Calculated properties

germanium-I, N(Ge)–Si(Ge), at the measured lattice, charge 0, spin 1/2, about Cs symmetry, nucleus: Ge with 3 Ge at 2.44 to 2.45 Å, with the most spin by r2SCAN on HSE06 geometries => Voronoi spin population of the atom 0.456 electrons
ZrN (Fm-3m), Hf migration by the vacancy mechanism, on Zr's site, paired with a vacancy of Zr, rich limits set by the pure elements or spontaneous vacancies, ignoring other compounds by PBEsol on r2SCAN geometries (remark: the same calculation in r2SCAN missed its lab check; diffusion in real samples may be far faster) => Zr-rich activation energy for diffusion via equilibrium vacancies 7.62 eV, N-rich activation energy for diffusion via equilibrium vacancies 4.64 eV
amorphous Ga-Zn oxide (Ga:Zn = 5:1), O atom (bonded to 2 Ga and 1 Zn; 3.04 Å from the defect) at an O vacancy holding two H (charge +2; as one H on metal and a hydroxyl; the missing O was bonded to 3 Ga; nearest metals Ga at 1.8 Å, Ga at 2.0 Å, Ga at 2.2 Å, Ga at 3.1 Å and Zn at 3.6 Å) by r2SCAN (remark: such values missed their lab check; a learned potential made the glass) => electric quadrupole coupling constant C_Q of the O-17 nucleus 6.06 MHz, EFG asymmetry parameter η 0.09
β-Ga2O3 (C2/m), N on O's site next to N on O's site, charge +2, at a 3-fold site of O, Ci symmetry, atom: one of the defect's two N, with 1 N and 2 Ga as neighbours by r2SCAN => single-atom spring constant k_max along the stiffest direction with all other atoms clamped 65.5 eV/Å², self-force constant along the middle principal axis with the rest of the lattice frozen 21.0 eV/Å², on-site force constant along the softest direction (all other atoms fixed) 8.69 eV/Å²